{"compound": "CrMnRh6", "space_group": "P-6m2", "method": "DFT (r2SCAN)", "density of states at the Fermi level [per eV per atom]": 0.99}
{"compound": "Tm5NiPb3", "space_group": "P63/mcm", "method": "DFT (r2SCAN)", "density of states at the Fermi level [per eV per atom]": 0.69}
{"compound": "ZnIn12Bi3", "space_group": "P4/mmm", "method": "DFT (r2SCAN)", "density of states at the Fermi level [per eV per atom]": 0.43}
{"compound": "HgInF", "space_group": "P4/nmm", "method": "DFT (r2SCAN)", "density of states at the Fermi level [per eV per atom]": 0.097}